Computed values

rev-vdW-DF2 predicts that PtHfS2Se2 (space group Pm) has a lowest zone-center optical phonon frequency (negative if imaginary) of 74.05 1/cm. PBE gives Al-site Ir (Ir(Al)) in CuAl (space group R-3m) (1 out of 16) an energy of substitution of -1.05 eV. PET-MAD-S 1.6 (machine-learned potential) gives Sc substituting for Ca in CaHgGeSb2 (space group P-6m2) (1 in 6) an energy of substitution of 0.36 eV. rev-vdW-DF2 predicts that Se-site P (P(Se)) in hafnium(IV) selenide (space group P-3m1) (-0.75% biaxial strain in the (0001) plane, 1/18 doping) (remark: doubtful: it includes the strain energy of another functional's geometry) has an energy of substitution of 1.73 eV. PBE predicts that Al3In2Sb5 (space group Cm) has a theoretical largest energy gap near the Fermi level of 0.341 eV and a theoretical E_gap (HOMO-LUMO) of 0.341 eV. WC gives a (10-10)-oriented surface of hexagonal zinc(II) sulfide (t_film = 9.8 Å) a surface energy per unit area of 0.55 J/m². PBEsol predicts that a neutral Ti vacancy (V(Ti)) (site 6 of 8) in Ti2SiGe (space group Pm) (32-atom supercell) has an average outward movement of the atoms coordinating the defect site of -0.044 Å and a maximum host-atom displacement Δr_max of 0.102 Å. PBE predicts that Sn substituting for Ge (site 1 of 2) in Si5C2Ge3 (space group C2) (1 in 9) has a lattice parameter a of 11.45 Å, a length of lattice vector b of 5.191 Å, a c-axis lattice parameter of 8.102 Å, a doped-site bond distance d_avg, averaged over the 2 nearest neighbours of 2.226 Å and a relative change in mean atomic volume of 1.720 %. PBE+D4 gives a neutral S vacancy (V(S)) in Zn2STe (space group R3m) (28-atom cell, μi = μi(pure element)) (remark: doubtful: it includes the strain energy of another functional's geometry) an E_form of 3.46 eV. PBEsol predicts that an isolated sheet of Mo3Te5Se (remark: doubtful: it includes the strain energy of another functional's geometry) has a mixing energy relative to isostructural MoTe2 and MoSe2 sheets of 6.565 meV per atom. rSCAN predicts that Mo3NbSe8 (space group Pmm2) has a theoretical E_gap of 0.00 eV. PW91 gives a (001)-oriented surface of B1 zinc(II) oxide (t_film = 10.7 Å) a theoretical minimum direct band gap of 2.277 eV. Experiment gives bulk ZnO (wurtzite, P63mc) a band gap of 3.37 eV.